{"compound": "tetragonal AgRa2ReS5O", "space_group": "I4mm, #107", "method": "OFR2", "average DOS within approximately ±0.4 eV of the Fermi level [states/eV per atom]": 0.637, "mixing enthalpy with respect to Fm-3m AgRa2ReO6 and Fm-3m AgRa2ReS6 [meV atom⁻¹]": -14.52}
{"compound": "trigonal Mg3NbCo8", "space_group": "P3m1, #156", "system": "neutral Co vacancy (site 4 of 4), supercell of 36 atoms", "method": "r2SCAN", "average DOS within approximately ±0.4 eV of the Fermi level [states/eV per atom]": 0.821, "spin polarization near the Fermi level [%]": -46.87, "net μ_spin per cell [μB]": 34.83, "largest on-site spin moment [μB]": 1.852}
{"compound": "L12 Au3Cu", "system": "Ta-for-Cu substitution, 1/8 substitution", "method": "HSE12", "average DOS within approximately ±0.4 eV of the Fermi level [states/eV per atom]": 0.324}
{"compound": "Co3PdNi4", "space_group": "R3m", "system": "Au substituting for Ni (site 3 of 4), 6.25% Au", "method": "r2SCAN", "average DOS within approximately ±0.4 eV of the Fermi level [states/eV per atom]": 1.034, "spin polarization near the Fermi level [%]": -72.15, "net μ_spin per cell [μB]": 34.58, "largest on-site spin moment [μB]": 2.055}
{"compound": "Mg9Si5", "space_group": "P63/m", "system": "Al substituting for Mg (11-fold site), 1 in 18", "method": "PBEsol", "average DOS within approximately ±0.4 eV of the Fermi level [states/eV per atom]": 0.186}
{"compound": "monoclinic W2V2S5Te3", "space_group": "Pm, #6", "system": "neutral W vacancy (4-fold site), supercell of 24 atoms", "method": "r2SCAN", "average DOS within approximately ±0.4 eV of the Fermi level [states/eV per atom]": 0.502}
{"compound": "orthorhombic Sr2NiRu3Ge4", "space_group": "C222, #21", "method": "SOGGA", "average DOS within approximately ±0.4 eV of the Fermi level [states/eV per atom]": 0.506}
{"compound": "monoclinic Sr6AgIn", "space_group": "C2/m, #12", "system": "neutral native In interstitial, supercell of 32 atoms", "method": "HSE06", "average DOS within approximately ±0.4 eV of the Fermi level [states/eV per atom]": 0.756}
{"compound": "orthorhombic V3Pd5", "space_group": "Cmmm, #65", "system": "Ti-for-vanadium substitution (next to 8 Pd and 4 V), 1/12 substitution", "method": "PBEsol", "average DOS within approximately ±0.4 eV of the Fermi level [states/eV per atom]": 1.132}
{"compound": "orthorhombic CrIn2Se4", "space_group": "Imma, #74", "method": "HLE17", "average DOS within approximately ±0.4 eV of the Fermi level [states/eV per atom]": 0.257, "spin polarization near the Fermi level [%]": 81.35, "largest on-site spin moment [μB]": 3.915}
{"compound": "cubic NbMnFeAl", "space_group": "F-43m, #216", "system": "Ta-for-Nb substitution, 1/8 substitution", "method": "PBEsol", "average DOS within approximately ±0.4 eV of the Fermi level [states/eV per atom]": 0.926, "spin polarization near the Fermi level [%]": -53.26, "net μ_spin per cell [μB]": 7.699, "largest on-site spin moment [μB]": 0.719}
{"compound": "rocksalt NbC", "system": "W-for-Nb substitution, 1/16 substitution", "method": "PBEsol", "average DOS within approximately ±0.4 eV of the Fermi level [states/eV per atom]": 0.363}
{"compound": "Sr2Zn4In3Ge", "space_group": "C222", "system": "Pb substituting for In (4-fold site), 1 in 9", "method": "EV93", "average DOS within approximately ±0.4 eV of the Fermi level [states/eV per atom]": 0.370}
{"compound": "Ca2MgNi2", "space_group": "C2/m", "system": "Cu substituting for Mg, 1 in 7", "method": "r2SCAN", "average DOS within approximately ±0.4 eV of the Fermi level [states/eV per atom]": 0.497}
{"compound": "orthorhombic Au2Sn2Sb", "space_group": "Cmc2_1, #36", "system": "Pb-for-Sn substitution (next to 3 Au and 1 Sb), 1/12 substitution", "method": "r2SCAN", "average DOS within approximately ±0.4 eV of the Fermi level [states/eV per atom]": 0.381}
{"compound": "hexagonal CrSnO2", "space_group": "P6_3/mmc, #194", "system": "neutral native Cr interstitial, supercell of 32 atoms", "method": "r²SCAN+rVV10", "average DOS within approximately ±0.4 eV of the Fermi level [states/eV per atom]": 0.158, "spin polarization near the Fermi level [%]": 16.38, "net μ_spin per cell [μB]": 27.3, "largest on-site spin moment [μB]": 2.905}
{"compound": "triclinic Hf2ZnSi", "space_group": "P-1, #2", "method": "HSE06", "average DOS within approximately ±0.4 eV of the Fermi level [states/eV per atom]": 0.420}
{"compound": "orthorhombic Ru3Co3Ge2Si4", "space_group": "Amm2, #38", "method": "optB88-vdW", "average DOS within approximately ±0.4 eV of the Fermi level [states/eV per atom]": 0.555, "spin polarization near the Fermi level [%]": 1.97, "largest on-site spin moment [μB]": 0.730}
{"compound": "TaTiV3W", "space_group": "R3m", "method": "HSE12s", "average DOS within approximately ±0.4 eV of the Fermi level [states/eV per atom]": 1.131, "mixing enthalpy with respect to R-3m Ta2V3W and R-3m Ti2V3W [meV atom⁻¹]": 3.094}
{"compound": "cubic PdAl2", "space_group": "Fm-3m, #225", "system": "Pb-for-Al substitution, 1/32 substitution", "method": "r²SCAN+rVV10+SOC", "remark": "doubtful", "average DOS within approximately ±0.4 eV of the Fermi level [states/eV per atom]": 0.318}
{"compound": "rhombohedral Bi2AsSe", "space_group": "R-3m, #166", "system": "neutral As on the Bi site, supercell of 28 atoms", "method": "r2SCAN", "average DOS within approximately ±0.4 eV of the Fermi level [states/eV per atom]": 0.462}
{"compound": "rhombohedral RuCo", "space_group": "R-3m, #166", "method": "GAM", "average DOS within approximately ±0.4 eV of the Fermi level [states/eV per atom]": 1.398, "spin polarization near the Fermi level [%]": -25.57, "largest on-site spin moment [μB]": 1.946}
{"compound": "orthorhombic Ga2AlN2As", "space_group": "Imm2, #44", "system": "Mg-for-Al substitution, 1/5 substitution", "method": "mBEEF", "average DOS within approximately ±0.4 eV of the Fermi level [states/eV per atom]": 0.097}
{"compound": "monoclinic AuTeSe", "space_group": "P2/c, #13", "system": "neutral Au on the Se site, supercell of 24 atoms", "method": "r²SCAN+SOC", "average DOS within approximately ±0.4 eV of the Fermi level [states/eV per atom]": 0.297}
{"compound": "NbW2AlN4", "space_group": "Pm", "system": "neutral N vacancy (site 1 of 4), 32-atom cell", "method": "HSE12", "remark": "doubtful: the average over energy may be far from the value at the Fermi level itself, and can even change the other way", "average DOS within approximately ±0.4 eV of the Fermi level [states/eV per atom]": 0.178}
{"compound": "monoclinic In2Al2N3P", "space_group": "Pm, #6", "system": "neutral P vacancy, supercell of 32 atoms", "method": "r2SCAN", "average DOS within approximately ±0.4 eV of the Fermi level [states/eV per atom]": 0.095}
{"compound": "tetragonal SrMg2Zn2", "space_group": "I4/mmm, #139", "method": "HSE06", "average DOS within approximately ±0.4 eV of the Fermi level [states/eV per atom]": 0.506}
{"compound": "orthorhombic Mg5Sc3", "space_group": "Cmmm, #65", "system": "Nb-for-Sc substitution (14-fold site), 1/12 substitution", "method": "PBEsol", "average DOS within approximately ±0.4 eV of the Fermi level [states/eV per atom]": 0.864}
{"compound": "Ni2GaO4", "space_group": "I41/amd", "system": "Zn substituting for Ga, 1 in 4", "method": "HSE06", "average DOS within approximately ±0.4 eV of the Fermi level [states/eV per atom]": 0.124, "spin polarization near the Fermi level [%]": 100, "net μ_spin per cell [μB]": 11, "largest on-site spin moment [μB]": 1.485}
{"compound": "orthorhombic MgNi2O4", "space_group": "Cmcm, #63", "system": "Sn-for-Ni substitution, 1/12 substitution", "method": "PBEsol", "average DOS within approximately ±0.4 eV of the Fermi level [states/eV per atom]": 0.377, "spin polarization near the Fermi level [%]": 2.64, "net μ_spin per cell [μB]": 8.354, "largest on-site spin moment [μB]": 0.894}
{"compound": "YPtAs", "space_group": "P63/mmc", "method": "MS-B86bl", "average DOS within approximately ±0.4 eV of the Fermi level [states/eV per atom]": 0.271}
{"compound": "orthorhombic CrPtPdNi", "space_group": "F222, #22", "system": "Co-for-Cr substitution, 1/8 substitution", "method": "PBEsol", "average DOS within approximately ±0.4 eV of the Fermi level [states/eV per atom]": 1.180, "net μ_spin per cell [μB]": 0.030, "largest on-site spin moment [μB]": 2.359}